DFT results

r2SCAN+rVV10//rev-vdW-DF2 gives CHC(O)CCO* dissociation into CHC(C)O* and CO* on Ir(211) (remark: not checked against measurements) a reaction energy for separately adsorbed reactants and products of -1.87 eV. RPBE//r2SCAN+rVV10 predicts that the reaction OctSH → C8H17S* + H* (by C-H scission; OctSH = 1-octanethiol) on bare W(110) (1.48 nm² cell) (remark: not checked against measurements) has an energy change of reaction from isolated reactants to adsorbed products of -0.28 eV.